First-principles data

crystal & space group & method & E_form [eV per atom] \\
\hline
BiPSr₃ & P6̄m2 & r2SCAN meta-GGA & -0.94 \\